First-principles data

Ba₂MgH₆ in P3̄m1, absolute temperature 300 K
functional: r²SCAN
lattice thermal conductivity along the a axis: 4.9 W/m·K
lattice thermal conductivity κl in the b direction: 4.9 W/m·K
κL along c: 6.2 W/m·K

NiCo₃O₈ in R3̄m, absolute temperature 300 K
functional: r²SCAN+U+rVV10
lattice thermal conductivity along the a axis: 210 W/m·K
lattice thermal conductivity κl in the b direction: 210 W/m·K
κL along c: 6.1 W/m·K

M'-lutetium orthotantalate, absolute temperature 600 K
functional: r²SCAN
lattice thermal conductivity κL: 2.7 W/m·K
isotopically pure lattice thermal conductivity: 2.7 W/m·K
lattice thermal conductivity at a grain size of 100 nm: 2.4 W/m·K
phononic thermal diffusivity: 0.83 mm²/s
constant-volume heat capacity: 3.21 MJ/(m³ K)
heat-capacity-weighted anharmonic phonon linewidth as a percentage of frequency: 5.0

NiCoGeO₄ in Imma, absolute temperature 300 K
functional: r²SCAN+U
lattice thermal conductivity κL: 29 W/m·K
isotopically pure lattice thermal conductivity: 29 W/m·K
lattice thermal conductivity at a grain size of 100 nm: 13 W/m·K
phononic thermal diffusivity: 9.4 mm²/s
constant-volume heat capacity: 3.07 MJ/(m³ K)
heat-capacity-weighted anharmonic phonon linewidth as a percentage of frequency: 1.2